Rb2CdCl4 in I4/mmm, (100) surface, 10.4 Å film
functional: DFT (PBEsol)
average distance from each atom to its closest neighbor: 2.748 Å
slab thickness between the outermost nuclei: 8.299 Å
smallest interatomic separation: 2.496 Å

MgFeClBr₃, 2D sheet
functional: DFT (PBEsol)
maximum atom-resolved spin moment: 3.454 Bohr magnetons

Co2Ni2Cu3Pd in Pmm2
functional: SevenNet-l3i5 (machine-learned potential)
V/N: 11.8 Å³/atom

MoSn₂(0001) slab in P6₂22, 9.8 Å film
functional: SCAN
remark: doubtful: it includes the strain energy of another functional's geometry
surface energy γ: 1.15 J m⁻²

TiNbN₂ in P4/mmm
functional: DFT (PBEsol)
V/N: 10.0 Å³/atom

TaMoSe₂Te₂ in P-6m2
functional: rev-vdW-DF2
remark: doubtful
mean density of states in a window of roughly ±0.4 eV centred on EF: 0.527 states/eV per atom

InGaS3 in R3c, Pb substituting for In, 1 in 6
functional: hybrid DFT (HSE06)
remark: doubtful
total magnetic moment per cell: 0.500 Bohr magnetons
maximum atom-resolved spin moment: 0.085 Bohr magnetons

VWN2 in Imm2, (100) surface, 4.2 Å film
functional: DFT (PBEsol)
average distance from each atom to its closest neighbor: 2.010 Å
slab thickness between the outermost nuclei: 2.639 Å
smallest interatomic separation: 1.976 Å

1T-LiTiS2 in P-3m1, (10-10) surface, 8.8 Å film
functional: DFT (PBEsol)
E_vac − EF: 4.77 eV

ScAl₃N₄ in Pm-3m, neutral Al on the Sc site, 32-atom cell
functional: hybrid DFT (HSE06)
calculated maximum bandgap in the neighbourhood of the Fermi energy: 3.854 eV
calculated energy of the lowest unoccupied state relative to the highest occupied state: 3.854 eV

InGa₂N₃ in Cm
functional: HSE06@PBE
calculated energy band gap: 1.76 eV

ZrSnTe in P4/nmm, neutral Te on the Zr site, 24-atom cell, from the pure elements
functional: revPBE
remark: doubtful: it includes the strain energy of another functional's geometry
formation enthalpy: 4.46 eV

PtNiSi in F-43m
functional: PET-OMat-S (machine-learned potential)
formation energy per atom: -0.60 eV atom⁻¹

NbSSe in P-3m1
functional: PBE+D3(BJ)
a: 3.365 Å
length of lattice vector c: 12.17 Å

Ag3Sb in Pmmn, neutral Ag vacancy (site 1 of 2), 32-atom cell
functional: DFT (PBE)
mean density of states in a window of roughly ±0.4 eV centred on EF: 0.261 states/eV per atom

W₃Ag(010) slab in Cmmm, 6.6 Å film
functional: PET-MAD-S 1.6 (machine-learned potential)
surface energy γ: 2.72 J m⁻²